Computed values

Ni8Zr5Ti3 (I4/mmm, no. 139) by BEEF-vdW → calculated VBM–CBM gap 0.00 eV
TiMo2 (I4/mmm, no. 139), Zr incorporated on the Ti sublattice (ZrTi), site fraction 1/9 by DFT-PBEsol → energy of substitution 0.43 eV
SrGe3 (I4/mmm, no. 139), Si incorporated on the Ge sublattice (SiGe) (site 2 of 2), site fraction 1/24 by DFT-r2SCAN → energy of substitution 0.28 eV
L12 VPd3, (111) facet, 11.1 Å thin film by DFT-HSE06 → calculated VBM–CBM gap 0.00 eV
Ge4C (P-1), As substituting for Ge (site 4 of 4), 1 in 24 by DFT-PBEsol → density of states N(E) averaged over approximately EF ± 0.4 eV 0.126 states/eV per atom
VCu (Pmma) by N12 → calculated VBM–CBM gap 0.00 eV
Ge3Si8C (Cm, no. 8), neutral Ge vacancy (VGe) (next to 2 Ge and 2 Si), 36 atoms per supercell by DFT-PBEsol → density of states N(E) averaged over approximately EF ± 0.4 eV 0.143 states/eV per atom
Au12Ag3Al (P4/mmm), Hg substituting for Au (site 2 of 5), 1 in 24 by DFT-r2SCAN → lattice parameter a 4.180 angstrom, c-axis length 15.93 angstrom, average distance from the dopant site to its 12 nearest neighbors 2.886 angstrom, per-atom volume change ΔV/V0 0.775 %
indium orthophosphate (I41/amd, no. 141), Pb incorporated on the In sublattice (PbIn), site fraction 1/8 by DFT-r2SCAN → net magnetic moment of the simulation cell (spin only) 1 μB, maximum site-projected spin moment 0.297 μB
PbTe3 (P4/nmm), Cl substituting for Te (next to 6 Te), 1 in 24 by r²SCAN+rVV10+SOC → density of states N(E) averaged over approximately EF ± 0.4 eV 0.430 states/eV per atom
Sc2In3AlN6 (P2/m, no. 10), P incorporated on the N sublattice (PN) (next to 2 Al, 3 In and 1 Sc), site fraction 1/12 by SevenNet-l3i5 (machine-learned potential) → energy of substitution 1.33 eV
cubic barium metastannate, Ga incorporated on the Sn sublattice (GaSn), site fraction 1/8 by DFT-r2SCAN (remark: doubtful) → net magnetic moment of the simulation cell (spin only) 0.331 μB, maximum site-projected spin moment 0.032 μB
TaW5Mo6 (Immm, no. 71), neutral W vacancy (VW) (site 1 of 3), 24 atoms per supercell by DFT-PBEsol → density of states N(E) averaged over approximately EF ± 0.4 eV 0.623 states/eV per atom
CdHg4Se2Te3 (I-4m2, no. 119) by Stillinger-Weber (force field) → cell volume per atom 31.5 A^3/atom
AgCdGaTe3 (Cm) by DFT-HSE06 → cell volume per atom 32.4 A^3/atom
Na2LaSbTeS3 (Pm, no. 6) by DFT-HSE06 → E_f -1.28 eV per atom